With MACE-MPA-0+D3(BJ) (machine-learned potential), we obtain for trigonal elemental selenium (ε_[1-100] = +0.75%, uniaxial) (remark: without LO-TO splitting) a highest optical phonon frequency at Γ of 206 cm-1. Measurements on unstrained Se (trigonal, P3121) find a highest zone-centre phonon of 237 cm⁻¹ (A1 Raman).
Calculations on La2Al2SeS3 (Cm) with PET-OMat-S+D3(BJ) (machine-learned potential) yield a volume per atom of 22.3 Å^3/atom.